HSEsol predicts that Pd<sub>Co</sub> (site 2 of 2) in orthorhombic cobalt silicide (Co<sub>2</sub>Si) (#62) (1 in 16) has a mean density of states in a window of roughly ±0.4 eV centred on E<sub>F</sub> of 0.283 states/eV per atom, a spin polarization near the Fermi level of -17.95 %, a total magnetic moment per cell of 14.02 μ_B and a highest spin moment of any atom of 1.558 μ_B. GGA-PBEsol predicts that the (101) face of tetragonal Y-Sc-Ag compound Y<sub>3</sub>ScAg<sub>2</sub> (#123) (13.6 Å film) has a calculated band gap E<sub>g</sub> of 0.00 eV. SevenNet-0 (machine-learned potential) predicts that O<sub>N</sub> (site 2 of 4) in tetragonal HfZr<sub>4</sub>CN<sub>4</sub> (#107) (1 in 20) has a substitutional energy of -1.54 eV. SCAN+rVV10 predicts that Pd<sub>In</sub>[0] in hexagonal Mg-Rh-Pd-In compound Mg<sub>3</sub>Rh<sub>2</sub>PdIn<sub>3</sub> (#189) (27-atom cell) has a mean density of states in a window of roughly ±0.4 eV centred on E<sub>F</sub> of 0.446 states/eV per atom. r²SCAN predicts that the (100) face of monoclinic titanium telluride (Ti<sub>2</sub>Te<sub>3</sub>) (#12) (18.0 Å film) has a γ<sub>surf</sub> of 0.12 J m-2. HSE predicts that V<sub>S</sub>[0] in rhombohedral palladium indium sulfide (Pd<sub>3</sub>In<sub>2</sub>S<sub>2</sub>) (#166) (28-atom cell, from the pure elements) (remark: doubtful: it includes the strain energy of another functional's geometry) has an energy of formation of 1.85 eV. PET-MAD-S 1.6 (machine-learned potential) predicts that a neutral Sc vacancy (next to 3 Ag, 5 Ir and 6 Sc) in Sc4Ir3Ag (R-3m) (32-atom cell, from the pure elements) has an energy of formation of 3.24 eV. r²SCAN gives trigonal Ti-Ta-W compound Ti<sub>8</sub>TaW<sub>27</sub> (#156) a lattice parameter a of 8.975 Å and a c of 8.190 Å. HSE06+D3(BJ) predicts that Ta<sub>Zr</sub> in orthorhombic zirconium tin selenide (ZrSnSe<sub>4</sub>) (#31) (1 in 4) has a calculated ε(lowest unoccupied) − ε(highest occupied) of 0.000 eV. HSE predicts that a slab cut parallel to the (110) plane of Hf-Pd-Cu compound HfPdCu (about 7 Å thick, with Co for the outermost Cu) has a mean density of states in a window of roughly ±0.2 eV centred on E<sub>F</sub> of 0.403 states/eV per atom, a spin polarization near the Fermi level of -17.99 % and a highest spin moment of any atom of 1.780 μ_B. mBEEF predicts that V<sub>Sn</sub>[0] (site 1 of 4) in trigonal Sn<sub>12</sub>GeSiO<sub>16</sub> (#156) (30-atom cell, from the pure elements) (remark: doubtful: it includes the strain energy of another functional's geometry) has an energy of formation of 3.22 eV. r2SCAN-L gives Sr<sub>Ba</sub> in orthorhombic Ba-Pd-Au-In compound Ba<sub>2</sub>Pd<sub>3</sub>AuIn<sub>4</sub> (#21) (1 in 6) a mean density of states in a window of roughly ±0.4 eV centred on E<sub>F</sub> of 0.557 states/eV per atom.